Q: What does PBE give for TaCuS2 (P63mc) (-3% biaxial strain in the (0001) plane)?
A: The N(E) within ~0.2 eV of E_F is 0.032 states/eV per atom, the strain energy E_s is 19.24 meV per atom and the average in-plane stress (tensile positive) is -6.299 GPa.

Q: What does PBEsol give for ordered Sn0.4Ge0.2Si0.4 (R3m, No. 160) (-1% biaxial strain in the (0001) plane)?
A: The length of lattice vector a is 4.152 Å, the cell parameter along the c axis is 51.67 Å, the crystallographic density D_x is 4.731 g/cm3, the mean NN distance is 2.517 Å, the shortest Ge–neighbor distance in the first coordination shell is 2.385 Å and the longest Ge–neighbour distance in the first coordination sphere is 2.654 Å.